compound  symmetry  system  functional  work function [eV]
SnSc3O(100)  P4/mbm  6.2-Å-thick slab  r2SCAN+rVV10  2.70
Ta5Ru6Pt  Immm  (001) surface, 12.7 Å film  r²SCAN  4.74